Calculated properties

Calculations on the step in which adsorbed AlH(CH3)2F and adsorbed TiF3 react to give adsorbed Ti(CH3)F3 and adsorbed AlH(CH3)F on Al-terminated Al3Ti(110) with r2SCAN+rVV10//rev-vdW-DF2 (remark: this method puts whole depositions too far uphill; may include the slab's own magnetism) yield a ΔE of reaction with adsorbates at infinite separation of -0.71 eV.
Calculations on the reaction GaCH3* → Ga* + CH3* (decomposition of an adsorbed fragment; the group's CH3 moves to a surface Si atom that is two bonds from its site) bridging the two atoms of one dimer (Si and Si) on clean Si(001)-(2×1) apart from the reaction site (lateral cell area of 2.36 nm²) with rev-vdW-DF2//r2SCAN+rVV10 (remark: not checked against measurements; the initial surface has a lower form; the surface rearranged as it relaxed) yield a reaction energy, E(products) − E(reactants) of -1.32 eV.
With RPBE//rev-vdW-DF2, we obtain for the F-transfer step from adsorbed CH3F to the Ru(0001) surface, CH3F* → CH3* + F* (remark: not checked against measurements) a ΔE of reaction with adsorbates at infinite separation of -0.82 eV.
With optB88-vdW//r2SCAN+rVV10, we obtain for the reaction [C4H9S]* + MoO2Cl2 → Cl* + [C4H9S]MoO2Cl at a full inhibitor layer of butanethiol (bound by BuSH + OH* → C4H9S* + H2O; 4.1 per nm²), less one molecule per cell, on amorphous MoO3 with 4.1 OH per nm² (a model of molybdenum's native oxide) (1.46 nm² cell) (remark: not checked against measurements; its electronic state is in doubt; one patch of a glass that a learned potential made) a reaction energy from the separated reactants to the separated products of 0.34 eV.